Calculated properties

When Bi substituting for Te in Sn2S3Te (R-3m) (1 in 4) is calculated with PBE+D3 (remark: doubtful: the moment doesn't fit the electron count, so bands are partly filled on this k-mesh), the total spin moment per cell is 0.817 μB and the largest local magnetic moment (spin contribution) is 0.292 μB.

We ran DFT-LDA on a neutral aluminum monovacancy (site 3 of 3) in InGa2Al3N6 (#8) (calculated in a cell of 36 atoms) and found that its total spin moment per cell is 3 μB and its largest local magnetic moment (spin contribution) is 0.731 μB.

When Hg substituting for Al (site 3 of 3) in GaAl3O6 (R3) (1 in 12) is calculated with LAK, the total spin moment per cell is 1 μB and the largest local magnetic moment (spin contribution) is 0.167 μB.

We ran r2SCAN+rVV10 on an antimony-on-sulfur substitution (site 3 of 3) in ZrTiS3Se (#156) (substitution level 1/12) (remark: doubtful) and found that its total spin moment per cell is 0.377 μB and its largest local magnetic moment (spin contribution) is 0.054 μB.

When a neutral nitrogen monovacancy in ZrNI (#166) (calculated in a cell of 24 atoms) is calculated with DFT-LDA (remark: doubtful), the total spin moment per cell is 0.002 μB and the largest local magnetic moment (spin contribution) is 0.000 μB.

We ran r2SCAN+D3(BJ) on N substituting for O in ZrO2 (P-3m1) (8.33% N) and found that its total spin moment per cell is 1 μB and its largest local magnetic moment (spin contribution) is 0.554 μB.

When Ti substituting for Y in YAlO3 (R32) (25% Ti) is calculated with GGA-PBEsol, the total spin moment per cell is 0.998 μB and the largest local magnetic moment (spin contribution) is 0.754 μB.

We ran GGA-PBE on a phosphorus-on-oxygen substitution in stishovite (SiO2) (substitution level 1/16) and found that its total spin moment per cell is 1 μB and its largest local magnetic moment (spin contribution) is 0.344 μB.

We ran GGA-PBEsol on Te substituting for Cl in CsRbCl2 (P4/mmm) (1 in 16) and found that its total spin moment per cell is 0.995 μB.

We ran DFT-LDA on a lithium-on-nickel substitution in Cs2NiO2 (#139) (substitution level 1/5) and found that its total spin moment per cell is 7 μB and its largest local magnetic moment (spin contribution) is 1.089 μB.

We ran PBE+D3(BJ) on a germanium-on-indium substitution (next to 1 In and 3 Te) in In3GaTeSe3 (#156) (substitution level 1/12) (remark: doubtful: the moment doesn't fit the electron count, so bands are partly filled on this k-mesh) and found that its total spin moment per cell is 0.556 μB and its largest local magnetic moment (spin contribution) is 0.068 μB.

When neutral hydrogen at an interstitial site in B2 KBr (calculated in a cell of 32 atoms) is calculated with DFT-LDA, the total spin moment per cell is 1 μB and the largest local magnetic moment (spin contribution) is 0.597 μB.

We ran optB88-vdW on a fluorine-on-oxygen substitution (site 6 of 6) in Mg2Ga3AlO8 (#8) (6.25% F doping) (remark: doubtful) and found that its total spin moment per cell is 0.000 μB and its largest local magnetic moment (spin contribution) is 0.000 μB.

We ran r²SCAN on a neutral silicon monovacancy in Ge3Si3N8 (#174) (calculated in a cell of 28 atoms) and found that its total spin moment per cell is 4 μB.

We ran GGA-PBEsol on a sulfur-on-nitrogen substitution in NaLiAsPN4 (#82) (substitution level 1/16) (remark: doubtful) and found that its total spin moment per cell is 0.500 μB and its largest local magnetic moment (spin contribution) is 0.076 μB.

We ran GGA-PBEsol on a tellurium-on-bromine substitution in matlockite-type PbFBr (substitution level 1/8) and found that its total spin moment per cell is 1 μB and its largest local magnetic moment (spin contribution) is 0.448 μB.

When a neutral Al-on-As antisite in zinc-blende AlAs (F-43m) (32-atom cell) is calculated with optB88-vdW (remark: doubtful), the total spin moment per cell is 1.974 μB.

When a neutral iron monovacancy in KFeSe2 (#15) (calculated in a cell of 32 atoms) is calculated with r²SCAN, the total spin moment per cell is 2 μB and the largest local magnetic moment (spin contribution) is 3.346 μB.

We ran HSE on a nitrogen-on-oxygen substitution (next to 2 Sn) in Ba2ZrSnO6 (#123) (8.33% N doping) and found that its total spin moment per cell is 1 μB and its largest local magnetic moment (spin contribution) is 0.581 μB.

When a titanium-on-scandium substitution (site 1 of 2) in Sc3In2N5 (#12) (11.1% Ti doping) is calculated with GGA-PBEsol (remark: doubtful), the total spin moment per cell is 0.403 μB and the largest local magnetic moment (spin contribution) is 0.209 μB.

We ran vdW-DF-cx on a neutral F interstitial in Ga3AsN2 (Cmc21) (36-atom cell) and found that its total spin moment per cell is 1 μB and its largest local magnetic moment (spin contribution) is 0.416 μB.

When a tin-on-antimony substitution (site 3 of 3) in BiSb3Se2Te4 (#8) (substitution level 1/9) is calculated with PBE+D3(BJ) (remark: doubtful), the total spin moment per cell is 0.485 μB and the largest local magnetic moment (spin contribution) is 0.049 μB.

We ran GGA-PBE on a neutral phosphorus monovacancy in In4PAsSb2 (#160) (calculated in a cell of 32 atoms) (remark: doubtful) and found that its total spin moment per cell is 0.004 μB and its largest local magnetic moment (spin contribution) is 0.001 μB.

When an oxygen-on-nitrogen substitution (next to 1 P) in TiPN3 (#38) (substitution level 1/18) is calculated with RPBE (remark: doubtful), the total spin moment per cell is 0.016 μB and the largest local magnetic moment (spin contribution) is 0.003 μB.

We ran PBE+U+D3 on Cu substituting for Mg (site 1 of 2) in Mg3Zn2O5 (R-3m) (1 in 12) and found that its total spin moment per cell is 1 μB and its largest local magnetic moment (spin contribution) is 0.541 μB.

When Mn substituting for Cd in Cd2SSe (P-4m2) (12.5% Mn) is calculated with GGA-PBEsol, the total spin moment per cell is 5 μB and the largest local magnetic moment (spin contribution) is 4.040 μB.

We ran AM05 on a neutral Nb vacancy in ilmenite-type NaNbO3 (R-3) (40-atom cell) and found that its total spin moment per cell is 5 μB and its largest local magnetic moment (spin contribution) is 0.993 μB.

We ran r²SCAN on a mercury-on-aluminum substitution in SrLaAlO4 (#107) (substitution level 1/5) and found that its total spin moment per cell is 1 μB and its largest local magnetic moment (spin contribution) is 0.230 μB.

We ran rev-vdW-DF2 on a bromine-on-tellurium substitution (next to 6 Ge) in Sc2Ge2Te5 (#164) (substitution level 1/20) (remark: doubtful) and found that its total spin moment per cell is 0.266 μB and its largest local magnetic moment (spin contribution) is 0.012 μB.

We ran r²SCAN on a neutral Ba vacancy (9-fold site) in Ba2CoO4 (Pnma) (28-atom cell) (remark: not the ground state) and found that its total spin moment per cell is 18 μB and its largest local magnetic moment (spin contribution) is 2.865 μB.

We ran PBE+D3(BJ) on a tin-on-indium substitution (6-fold site) in 3R-ZnIn2S4 (12.5% Sn doping) (remark: doubtful: the moment doesn't fit the electron count, so bands are partly filled on this k-mesh) and found that its total spin moment per cell is 0.608 μB and its largest local magnetic moment (spin contribution) is 0.142 μB.

We ran r²SCAN on a nitrogen-on-oxygen substitution in scheelite-type ZrSiO4 (3.12% N doping) and found that its total spin moment per cell is 1 μB and its largest local magnetic moment (spin contribution) is 0.535 μB.